| Compound | Space group | Theory | Result |
|---|---|---|---|
| RbKSi2O5 | P2_1/c | r2SCAN | absolute value of eQV_zz/h at the potassium nucleus 3.75 MHz; K NQR frequency ν_NQR (highest line) 1.88 MHz |
| KZnScTe3 | Cmcm | r²SCAN+rVV10 | absolute value of eQV_zz/h at the zinc nucleus 5.65 MHz; Zn NQR frequency ν_NQR (highest line) 1.51 MHz; electric field gradient Vzz at Sc 2.10 ×10²¹ V/m²; scandium electric field gradient (EFG) asymmetry parameter 0.26; absolute value of eQV_zz/h at the scandium nucleus 11.2 MHz; Sc NQR frequency ν_NQR (highest line) 2.38 MHz |
| ScTiB3 | Cmcm | r2SCAN | absolute value of eQV_zz/h at the titanium nucleus 13.3 MHz; Ti NQR frequency ν_NQR (highest line) 2.86 MHz |
| AlSbO4 | Cmmm | r2SCAN | absolute value of eQV_zz/h at the antimony nucleus 138 MHz; Sb NQR frequency ν_NQR (highest line) 38.1 MHz |
| KAlF4 | P4/mbm | r2SCAN | absolute value of eQV_zz/h at the aluminum nucleus 8.19 MHz; Al NQR frequency ν_NQR (highest line) 2.46 MHz |
| SrIBr2 | C2/m | r²SCAN+rVV10 | absolute value of eQV_zz/h at the iodine nucleus 2209 MHz; I NQR frequency ν_NQR (highest line) 661 MHz |
| RbNaO | P4/nmm | r2SCAN | absolute value of eQV_zz/h at the sodium nucleus 1.52 MHz; Na NQR frequency ν_NQR (highest line) 0.762 MHz; electric field gradient Vzz at O 0.25 ×10²¹ V/m²; oxygen electric field gradient (EFG) asymmetry parameter 0.00; absolute value of eQV_zz/h at the oxygen nucleus 0.155 MHz; O NQR frequency ν_NQR (highest line) 0.046 MHz |
| Ta2MnPd8 | C2/m | r2SCAN | absolute value of eQV_zz/h at the manganese nucleus 15.6 MHz; Mn NQR frequency ν_NQR (highest line) 4.53 MHz |